Simulation summary

[HSE06] Al1 As2 Ga5 P4 in No. 156, -2% uniaxial strain parallel to [112̄0]: volume = 21 Å³/atom
[LDA] In7 N3 Sb4 in No. 146: volume = 24 Å³/atom
[HSE03] In3 Pd2 in No. 164, -1.6% (0001) biaxial strain: volume = 20 Å³/atom
[r2SCAN] Co2 Mg1 Ta1 in No. 123: volume = 14 Å³/atom
[GFN1-xTB (tight binding)] wurtzite AlP in No. 186, +0.8% (0001) biaxial strain: volume = 22 Å³/atom
[r2SCAN+rVV10] Ge1 Mg1 O6 Y2 in No. 148: volume = 11 Å³/atom
[LDA] Mg2CdZn2Se5 in I-4m2: volume = 25 Å³/atom
[HSE06] Cu4 Zn5 in No. 139: volume = 13 Å³/atom
[HSEsol] ordered Na₀.₅Li₀.₅CaSb₀.₅P₀.₅ in No. 6: volume = 27 Å³/atom
[LDA] Al1 Bi1 O3 in No. 12: volume = 12 Å³/atom
[HSE06] Br2 Cl1 H1 K4 in No. 10: volume = 33 Å³/atom
[r2SCAN+SOC] Ag1 Hf1 Sn1 in No. 186: volume = 20 Å³/atom